Computed values

Compound	Symmetry	Case	Method	Remark	Ionisation energy [eV]
Al2MoO6	P42/mnm	(100) facet, 6.7 Å slab	DFT-HSE06	-	8.26
perovskite YGaO3	Pnma	(001) facet, 10.5 Å slab	DFT-PBEsol	-	6.18
In2GaPSb2	I-4m2	(100) facet, 4.4 Å slab	mBEEF	-	5.01
NaLiTe	P4/nmm	(100) surface, 11.2 Å film	rMS-RPBEl	-	4.61
SbSeCl	C2/m	two-dimensional crystal, layer count 2	mTASK	-	6.09
Cu2O3	Fdd2	(010) facet, 8.9 Å slab	r2SCAN+D3(BJ)	-	6.89
Mg3S2Se	Cc	(010) facet, 12.2 Å slab	HISS	-	7.32
Na3Tl2Br5	C2/m	(100) facet, 18.9 Å slab	mBEEF	-	6.63
Cs2CuBrCl6	I4/mmm	(100) facet, 7.5 Å slab	DFT-PBEsol	-	6.70
Al2BAs3	-	(010)-oriented slab, ca. 11 Å thick, in the ordered crystal's own setting	mBEEF	-	5.04
Cd3SSeTe	Cc	(010) facet, 7.5 Å slab	r2SCAN+D4	-	5.81
ordered In0.8Al0.2P0.4Sb0.6	Imm2	(010) facet, 4.4 Å slab	DFT-HSE06	-	4.85
NaHgPS4	I-4	(100) facet, 6.3 Å slab	HISS	-	6.75
Nb2Mo3S7Se3	-	two-dimensional crystal	DFT-HSE06	doubtful	6.29
RbKCl2	Fm-3m	(110) surface, 8.1 Å film	DFT-PBEsol	-	5.48
CuNbO3	P-1	(010) facet, 13.5 Å slab	HISS	-	6.52